At the PET-OMat-S (machine-learned potential) level, In₃Co₂ [P3̄m1, no. 164] shows an atomic volume of 18 A^3/atom.
According to DFT (r2SCAN), ZrSi₃ [Pm3̄m, no. 221] has a B_0 of 116 GPa.
According to WC, IrAl2 [Fm-3m] (-2% uniaxial strain along [111]) has a calculated bandgap energy of 0.0 eV.
At the DFT (PBEsol) level, a sheet of Sb4SSeTe4 shows a m_h* (harmonic average over directions) of 0.314 m₀.